| crystal | system | theory | remark | quadrupole coupling C_Q of ⁷¹Ga [MHz] | field-gradient asymmetry η |
|---|---|---|---|---|---|
| a-InGaZnO4 | Ga atom (with a share of the trapped electrons; neighbours O at 1.86, 1.86 and 1.94 Å; nearest metal Ga at 2.46 Å; 3.51 Å from the defect) at an O vacancy holding one H (charge -1; as H on metal; the missing O was bonded to 2 In and 2 Zn; nearest metals In at 2.0 Å, Zn at 2.0 Å, In at 2.5 Å, Zn at 2.8 Å and Ga at 3.6 Å) | r²SCAN | such values missed their lab check; a learned potential made the glass; it may ionize in a larger cell; metals trap two of the electrons, and in HSE06 such forms are almost never as stable as charge +1; the sign means little, as η is near 1 | -18.9 | 0.93 |